{"formula": "β-Al2TiO5", "sg": "Cmcm", "xc": "GW (G₀W₀@r²SCAN)", "calculated band gap [eV]": 5.73}
{"formula": "ordered CdTe0.25S0.75", "sg": "No. 215", "xc": "HSE06+D3", "energy of formation [eV per atom]": -0.64}